Simulation summary

With DFT-r2SCAN, we obtain for a neutral O interstitial in BaNbP2O8 [C2/m] (36-atom cell) a largest shift of a host atom of 1.129 Å.